Computed values

With G0W0@r2SCAN (with r2SCAN's spin-orbit coupling added), we obtain for B$_4$As$_3$P [I$\bar{4}$2m] a calculated smallest direct gap from G0W0 with spin-orbit coupling of 2.19 eV and a calculated ΔE$_g$ (direct minus fundamental, SOC-corrected G0W0) of 0.20 eV. With G0W0@r2SCAN, we obtain for Ca$_2$OCl$_2$ [Ibam] a calculated smallest direct gap from G0W0 with spin-orbit coupling of 6.67 eV and a calculated ΔE$_g$ (direct minus fundamental, SOC-corrected G0W0) of 0.02 eV.